First-principles data

Formula  Symmetry  Theory  Distance to the next valence band [eV]
magnesium cadmium zinc oxide (Mg₃₀CdZnO₃₂)  No. 123  r²SCAN  0.10
Ta₂O₅ (tantalum(V) oxide)  No. 12  r2SCAN+rVV10  0.00
C6H5N3  P21/m  r2SCAN+rVV10  0.00
calcium magnesium oxide (Ca₃MgO₄)  No. 47  r²SCAN  0.00
potassium dysprosium thulium selenide (K₂DyTmSe₄)  No. 10  r2SCAN+rVV10  0.00
barium gallium tin hydride (BaGaSnH)  No. 156  r²SCAN  0.00
cesium dysprosium yttrium sulfide (Cs₃DyY₂S₆)  No. 12  r2SCAN+rVV10  0.00
CuTaF6  C2/m  r2SCAN+rVV10  0.43
sodium thallium holmium iodide (NaTl₂HoI₆)  No. 146  r2SCAN+rVV10  0.08
Na2PdBr6  P21/c  r2SCAN+rVV10  0.00
RaSr5O6  C2/m  r²SCAN  0.03
francium lithium sulfide (FrLiS)  No. 129  r2SCAN+rVV10  0.00
dysprosium holmium thulium nitride (DyHoTm₂N₄)  No. 10  r²SCAN  0.00
C₁₄H₁₃BN₆ORuS  No. 2  r2SCAN+rVV10  0.20
Pb₂Br₃F  No. 12  r2SCAN+rVV10  0.12
wurtzite-stannite HgCu₂SiS₄  -  r²SCAN  0.02